{"formula": "surface reaction HCHO* → CH2* + O* over Ru(0001) in the presence of 2.5 adsorbed acac groups per nm²", "case": "1.59 nm² cell, acac: acetylacetonate", "xc": "harmonic transition-state theory on rev-vdW-DF2", "remark": "this method missed its lab check on clean surfaces' barriers; the barrier may be too high, as the path starts above the reactants' lowest state; any barrier to entering the layer is left out", "log10 γ (reaction probability per gas-phase collision with the surface, no blocking by the layer, 300 °C)": -0.7}
{"formula": "the reaction CH3CH2OH* → CH2CH2OH* + H* on Mo(110) precovered with 10.7 O per nm²", "case": "1.12 nm² cell", "xc": "harmonic transition-state theory on optB88-vdW//rev-vdW-DF2", "remark": "the same calculation in rev-vdW-DF2 missed its lab check on clean surfaces' barriers; the layer has a lower arrangement that the search missed; the layer rearranges into a higher form than its reference, and a lower one may exist; any barrier to entering the layer is left out", "log10 γ (reaction probability per gas-phase collision with the surface, no blocking by the layer, 300 °C)": -3.4}
{"formula": "N2H4* → 2 NH2* on PF3-precovered Ir(111) (2.9 PF3/nm²)", "case": "1.03 nm² of surface per periodic cell", "xc": "harmonic transition-state theory on RPBE//rev-vdW-DF2", "remark": "the barrier may be too low, as DFT didn't follow the whole path; any barrier to entering the layer is left out", "log10 γ (reaction probability per gas-phase collision with the surface, no blocking by the layer, 300 °C)": -0.9}
{"formula": "elementary step RhH(PF3)4* → RhH(PF3)3* + PF3* over Rh(111) in the presence of 5.7 preadsorbed NH species per nm²", "case": "1.57 nm² of surface per periodic cell", "xc": "harmonic transition-state theory on optB88-vdW//rev-vdW-DF2", "remark": "the same calculation in rev-vdW-DF2 missed its lab check on clean surfaces' barriers; any barrier to entering the layer is left out; may be too fast, as any rise to the separated fragments isn't counted", "log10 γ (reaction probability per gas-phase collision with the surface, no blocking by the layer, 300 °C)": -0.1}